A surface Zr atom (bonded to 6 O and H, and to C of the adsorbate; 1.5 Å below the adsorbate-free surface's top heavy atom) beside intact adsorbed Hf(NEtMe)4 on bare ($\bar{1}$11) surface of monoclinic ZrO$_2$ (coverage 0.75 per nm²) was studied in PBEsol ΔSCF on r2SCAN+rVV10 geometries (remark: its lab check passed, but had no case like this; its calibration, in a metal, may not carry over; less sure, as electrons probably drifted into a level that the hole pulls down; less sure for a transition metal in a compound), where its E$_B$(Zr 3d5/2) (adsorbate-free surface E$_{vac}$ = 0, calibrated to one experimental line) equals 186.31 eV.